Calculated properties

Within optB88-vdW, TaPd5 [No. 65] (+1.6% biaxial strain in the (010) plane) is found to have a calculated E_gap of 0.00 eV.
Within vdW-DF3-opt1, Si2CGe [No. 156] is found to have a mean atomic volume of 15.2 Å³/atom.